Simulation summary

Al1 In1 Si2 Te6 (P312, trigonal) by PBEsol+D3 (remark: without LO-TO splitting) -> ω_max(Γ) 497 1/cm
Sb2 Se1 Sr4 (I4/mmm, tetragonal) by vdW-DF2 (remark: without LO-TO splitting) -> ω_max(Γ) 249 1/cm
Ga3 Ge2 Ru1 Y3 (P6̄2m, hexagonal) by DFT (PBEsol) (remark: without LO-TO splitting) -> ω_max(Γ) 223 1/cm
YAuZn2Ge (I4mm) by HSE06 hybrid DFT (remark: without LO-TO splitting) -> ω_max(Γ) 230 1/cm